gaseous ScCp⁻ (doublet, anion of: (cyclopentadienyl)scandium) was studied in ωB97X-D3(BJ), where its stockholder (Hirshfeld) charge on Sc equals -0.51 e, its Hirshfeld charge on the Cp ligand equals -0.49 e, its net Hirshfeld spin population at the Sc site equals 0.88 and its Hirshfeld spin density on the cyclopentadienyl ligand equals 0.12.

Within ωB97X-D3(BJ), gaseous ScEtCl2⁻ (doublet, rearranged, anion of: dichloro(ethyl)scandium) is found to have a stockholder (Hirshfeld) charge on Sc of 0.23 e, a Hirshfeld net atomic charge on each chlorine of -0.41 e, a net Hirshfeld spin population at the Sc site of 0.93 and a spin population (Hirshfeld) of each chlorine atom of 0.02.

Within ωB97X-D3(BJ), gaseous ScFCl2⁻ (doublet, anion of: dichlorofluoroscandium) is found to have a stockholder (Hirshfeld) charge on Sc of 0.22 e, a stockholder (Hirshfeld) charge on F of -0.40 e, a Hirshfeld net atomic charge on each chlorine of -0.41 e, a net Hirshfeld spin population at the Sc site of 0.95, a net Hirshfeld spin population at the F site of 0.01 and a spin population (Hirshfeld) of each chlorine atom of 0.02.

Within ωB97X-D3(BJ), gaseous ScCl3(OH2) (name: aquatrichloroscandium) is found to have a stockholder (Hirshfeld) charge on Sc of 0.52 e, a lowest Hirshfeld partial charge on any Cl atom of -0.27 e, a highest Hirshfeld charge on any Cl atom of -0.26 e and a Hirshfeld charge on the aqua ligand of 0.28 e.

gaseous ScH2⁺ (singlet, cation of: scandium dihydride) was studied in ωB97X-D3(BJ) (remark: a ground state's spin is unsure), where its stockholder (Hirshfeld) charge on Sc equals 1.27 e and its Hirshfeld net atomic charge on each hydrogen equals -0.14 e.

Within ωB97X-D3(BJ), gaseous Sc(OH) (name: hydroxoscandium) is found to have a stockholder (Hirshfeld) charge on Sc of 0.24 e and a Hirshfeld charge of the hydroxo ligand of -0.24 e.

Within ωB97X-D3(BJ), gaseous ScCl2(NEtMe)⁻ (doublet, anion of: dichloro(ethylmethylamido)scandium) is found to have a stockholder (Hirshfeld) charge on Sc of 0.21 e, a Hirshfeld net atomic charge on each chlorine of -0.40 e, a stockholder (Hirshfeld) charge on the ethyl(methyl)amido ligand of -0.40 e, a net Hirshfeld spin population at the Sc site of 0.92, a spin population (Hirshfeld) of each chlorine atom of 0.02 and a Hirshfeld spin population of the ethylmethylamido group of 0.04.

Within ωB97X-D3(BJ), gaseous ScS⁺ (singlet, cation of: scandium monosulfide) is found to have a stockholder (Hirshfeld) charge on Sc of 1.23 e and a stockholder (Hirshfeld) charge on S of -0.23 e.